First-principles data

We ran RPBE on off-center Cl on Si's site in yttrium monosilicide (Cmcm) (remark: not checked against measurements) and found that its relative formation energy of Cl (most stable site = 0) under extreme Si-rich conditions, at which a native defect forms at no energy cost is 1.19 eV.
When off-center Cl on Pd's site in palladium monosilicide (Pnma) is calculated with r2SCAN meta-GGA (remark: not checked against measurements; a lower pair with a displaced host atom isn't counted; only metastable, as the same atoms are lower as a pair), the relative formation energy of Cl (most stable site = 0) under extreme Pd-rich conditions, at which a native defect forms at no energy cost is 2.52 eV and the ΔE_f relative to the most stable Cl site (midpoint chemical potentials) is 1.01 eV.